Calculations on CaCd2 (Imma, No. 74) with r²SCAN, for the best-conducting or the mean polarisation yield a ħω_p of the lowest plasmon (most conductive polarisation or polarisation average) of 8.43 eV.